First-principles data

## Al5CuY in P4/mmm
HSE results
compression modulus: 83 GPa